A 2D sheet of CrBr2Cl was studied in DFT (PBE) (remark: doubtful: it includes the strain energy of another functional's geometry), where its ΔE_mix vs. isostructural 2D CrBr3 and 2D CrCl3 equals 3.107 meV per atom.